First-principles data

the IrCo2Al (110) surface (space group P4/mmm, no. 123) (9.2 Å thick layer) was studied in r2SCAN, where its magnetic moment equals 1.0 μB per atom.
A neutral vacancy on the magnesium sublattice in Sr2MgAu4Si3 (space group P-4m2, no. 115) (vs. pure elements, 40 atoms/cell) was studied in PET-OMat-S (machine-learned potential), where its formation energy equals 0.7 eV.
Within PBEsol, Be substituting for Sn in Ta3Sn (space group Pm-3n) (25% Be) (remark: doubtful: the average over energy may be far from the value at the Fermi level itself, and can even change the other way) is found to have a density of states within about 0.4 eV of the Fermi level of 1.019 states/eV per atom.
Within r2SCAN, PdNi2P (space group Cmcm, no. 63) is found to have a density of states within about 0.2 eV of the Fermi level of 0.420 states/eV per atom.
CrRh8 (space group I4/mmm, no. 139) was studied in HSE06, where its calculated band gap equals 0.0 eV.
Ge substituting for Si (site 2 of 3) in Mg9Si5 (space group P63/m) (1 in 10) was studied in PBEsol+D3 (remark: doubtful: it includes the strain energy of another functional's geometry), where its substitution energy equals -0.3 eV.
A slab cut parallel to the (010) plane of CaNiAl (about 8 Å thick, orientation given in the ordered crystal's axes, with palladium in place of the outermost nickel) was studied in PBEsol, where its density of states within about 0.2 eV of the Fermi level equals 0.403 states/eV per atom.
the Nb3WCN3 (11-20) surface (space group P3m1, no. 156) (4.4 Å thick layer) was studied in r2SCAN+D3(BJ)-ATM, where its surface energy equals 3.6 J/m².